We ran DFT-LDA on monoclinic ZrO2, space group P21/c, doped with barium (6.25% of cation sites) and containing 3.12% compensating oxygen vacancies (zero stress, one Zr30Ba2O62 special quasirandom structure (SQS)) (remark: not checked against measurements) and found that its average high-frequency dielectric constant ε∞ is 5.26.
When tetragonal (P42/nmc) Hf0.5Zr0.5O2 with La on 12.5% of the cation sites and W on 6.25% of the cation sites (stress-free, one quasi-random Hf13Zr13La4W2O64 cell) is calculated with DFT-LDA (remark: not checked against measurements; the tetragonal cell is distorted, and is tetragonal only on average), the average high-frequency dielectric constant ε∞ is 5.38.
We ran DFT (r2SCAN) on Hf0.5Zr0.5O2:Be (Pca2₁, 3.12% cation-site substitution, 1.56% of O sites vacant for charge balance) (zero stress, one Zr16Hf15BeO63 special quasirandom structure (SQS)) (remark: not checked against measurements) and found that its average high-frequency dielectric constant ε∞ is 4.78.
When cerium-doped tetragonal ZrO2 (P42/nmc) at 12.5% cation substitution, dopants stacked in consecutive adjacent cation planes normal to the polar structure's c axis (Zr28Ce4O64 periodic cell, no epitaxial constraint, relaxed lattice) is calculated with DFT-LDA (remark: not checked against measurements), the average high-frequency dielectric constant ε∞ is 5.90.
We ran r2SCAN+rVV10 on Gd,F-codoped t-HfO2 (P42/nmc) with 6.25% Gd on the cation sublattice and 3.12% F on the anion sublattice (zero stress, one Hf30Gd2O62F2 special quasirandom structure (SQS)) (remark: not checked against measurements; the tetragonal cell is distorted, and is tetragonal only on average) and found that its average high-frequency dielectric constant ε∞ is 4.65.
We ran DFT (r2SCAN) on tetragonal (P42/nmc) Hf0.5Zr0.5O2:Mg with Mg at a cation-site fraction of 9.38% and compensating V_O at an O-site fraction of 4.69% (zero stress, one Zr15Hf14Mg3O61 special quasirandom structure (SQS)) (remark: not checked against measurements; the tetragonal cell is distorted, and is tetragonal only on average) and found that its average high-frequency dielectric constant ε∞ is 4.71.
We ran DFT-LDA on ZrO2:Yb (Pca2₁, 6.25% cation-site substitution, 1.56% of O sites vacant for charge balance) (zero stress, one Zr30Yb2O63 special quasirandom structure (SQS)) (remark: not checked against measurements) and found that its average high-frequency dielectric constant ε∞ is 5.40.
We ran hybrid DFT (HSE06) on monoclinic (P21/c) Hf0.5Zr0.5O2 with Y on 3.12% of the cation sites and H on 1.56% of the anion sites (stress-free, one quasi-random Zr16Hf15YO63H cell) (remark: not checked against measurements) and found that its average high-frequency dielectric constant ε∞ is 4.38.
When monoclinic (P21/c) HfO2 with Y on 6.25% of the cation sites and Ta on 6.25% of the cation sites (stress-free, one quasi-random Hf28Y2Ta2O64 cell) is calculated with DFT-LDA (remark: not checked against measurements), the average high-frequency dielectric constant ε∞ is 5.02.
We ran DFT (r2SCAN) on Hf0.5Zr0.5O2:La (Pca2₁, 6.25% cation-site substitution, 1.56% of O sites vacant for charge balance) (zero stress, one Hf15Zr15La2O63 special quasirandom structure (SQS)) (remark: not checked against measurements) and found that its average high-frequency dielectric constant ε∞ is 4.83.
When Pca2_1 HfO2:Si (6.25% of cation sites) with the dopants placed in successive adjacent cation planes perpendicular to the polar phase's c axis (Hf30Si2O64 periodic cell, no epitaxial constraint, relaxed lattice) is calculated with DFT-LDA (remark: not checked against measurements), the average high-frequency dielectric constant ε∞ is 5.03.
We ran DFT (r2SCAN) on tetragonal (P42/nmc) Hf0.5Zr0.5O2 with Sr on 3.12% of the cation sites and compensating vacancies on 1.56% of the O sites (clamped to the polar phase's (001) plane at -3% biaxial strain, in its own lowest orientation, one quasi-random Zr16Hf15SrO63 cell) (remark: not checked against measurements; the tetragonal cell is distorted, and is tetragonal only on average; the atoms moved further after the cell was relaxed, which leaves some stress) and found that its average high-frequency dielectric constant ε∞ is 4.83.
When polar orthorhombic (Pca21) ZrO2 with Sr on 3.12% of the cation sites and Ta on 6.25% of the cation sites (stress-free, one quasi-random Zr29Ta2SrO64 cell) is calculated with DFT-LDA (remark: not checked against measurements), the average high-frequency dielectric constant ε∞ is 5.51.
We ran DFT (r2SCAN) on Ba/Ta co-doped tetragonal ZrO2 (P42/nmc) with 3.12% Ba and 6.25% Ta on the cation sites (zero stress, one Zr29Ta2BaO64 special quasirandom structure (SQS)) (remark: not checked against measurements; the tetragonal cell is distorted, and is tetragonal only on average) and found that its average high-frequency dielectric constant ε∞ is 5.01.
When tetragonal (P42/nmc) Hf0.5Zr0.5O2:Ba with Ba at a cation-site fraction of 3.12% and compensating V_O at an O-site fraction of 1.56% (epitaxial constraint: polar phase (001), biaxial strain 0%, orientation of lowest energy for this phase, 1 SQS, Zr16Hf15BaO63) is calculated with DFT (r2SCAN) (remark: not checked against measurements; the tetragonal cell is distorted, and is tetragonal only on average), the average high-frequency dielectric constant ε∞ is 4.84.
When monoclinic (P21/c) HfO2 with Gd on 12.5% of the cation sites and compensating vacancies on 3.12% of the O sites (stress-free, one quasi-random Hf28Gd4O62 cell) is calculated with DFT (PBEsol) (remark: not checked against measurements), the average high-frequency dielectric constant ε∞ is 4.84.